Computed values

optB88-vdW gives SrCaRu2Ge2 (P4mm) a density of electronic states g(E) within roughly 0.4 eV on either side of the Fermi level of 0.446 states/eV per atom.
r2SCAN+rVV10 predicts that the scandium lutetium indium sulfide Sc6Lu2InS3 (C2/m) has a density of electronic states g(E) within roughly 0.4 eV on either side of the Fermi level of 0.942 states/eV per atom.
BEEF-vdW predicts that Sn3TaS5Se3 (Pm) (constrained to the VSn3S5Se3 lattice) (remark: doubtful: it relaxed to a cell whose proportions differ from the given one's by over 8%) has a density of electronic states g(E) within roughly 0.4 eV on either side of the Fermi level of 0.185 states/eV per atom.
HSE06 gives the Ca-Y-Cu-Au compound CaY2Cu2Au (I4mm) a density of electronic states g(E) within roughly 0.4 eV on either side of the Fermi level of 0.529 states/eV per atom.
HSE12s+SOC predicts that ordered TiGe0.25Si1.75 (P4mm) (constrained to the W4GeSi7 lattice) has a density of electronic states g(E) within roughly 0.4 eV on either side of the Fermi level of 0.654 states/eV per atom.
WC predicts that Cu3Ga (Pm-3m) has a density of electronic states g(E) within roughly 0.4 eV on either side of the Fermi level of 0.300 states/eV per atom.
AM05 predicts that the Sc-Pd-Cu-Ni compound ScPdCu2Ni2 (Imm2) has a density of electronic states g(E) within roughly 0.4 eV on either side of the Fermi level of 0.800 states/eV per atom and an energy of mixing ΔE_mix (reference states: ScPdNi4 and ScPdCu4, both in space group F-43m) of -10.62 meV/atom.
LDA gives Ga3Mo3Nb3Ti2Sc (Cmm2) a density of electronic states g(E) within roughly 0.4 eV on either side of the Fermi level of 0.593 states/eV per atom.